DFT results

cubic AuPd₃ in No. 221, lattice fixed to that of AuCu₃ | PW91 (remark: without LO-TO splitting) | highest Γ-point phonon frequency 292 cm-1
GaN in P-6m2 | PBE+D3 | average DOS within approximately ±0.2 eV of the Fermi level 0.279 states/eV per atom | average electron speed at the Fermi level 4.887 10⁵ m/s | relative energy vs. the wurtzite polymorph 928.3 meV per atom
hexagonal lithium nitride (Li₃N) in No. 191 | GW (G0W0@PBEsol) | calculated Eg 1.85 eV; vs observed: band gap 2.2 eV (300 K)
tetragonal Mn₅Ni₄Zn₃O₁₆ in No. 115 | PBE+U | lattice parameter along the a axis 6.001 Å | c-axis lattice parameter 8.430 Å
rhombohedral Ga₆AlP₃As₄ in No. 160, uniaxial [11-20] strain of -3% | PET-OMat-S (machine-learned potential) | volume per atom 22.1 Å³/atom
trigonal Cd₃SeTe₂ in No. 156, uniaxial [0001] strain of +1% | PET-MAD-S 1.6 (machine-learned potential) | volume per atom 33.2 Å³/atom
Hf6TiC7 in R-3m | DFT-PBEsol | volume per atom 12.0 Å³/atom
MgCdCl₄, two-dimensional (2D) nanosheet, biaxially strained in plane by +1.5% | DFT-PBEsol | ΔE vs. the undeformed cell 1.860 meV per atom | average in-plane stress (tensile positive) 0.630 N/m
orthorhombic CoNiB in No. 46 | DFT-PBEsol | net magnetization 0.10 μ_B/atom
NbTiCSi in P4/mmm, at 1.5 GPa | DFT-PBE | volume per atom 13.6 Å³/atom
CuSe in Cmcm | DFT-PBEsol | average DOS within approximately ±0.4 eV of the Fermi level 0.354 states/eV per atom
monoclinic CrTaTe₄ in No. 10 | DFT (LDA) | average DOS within approximately ±0.2 eV of the Fermi level 0.456 states/eV per atom | spin polarization near EF -2.12 % | maximum local spin moment 2.449 Bohr magnetons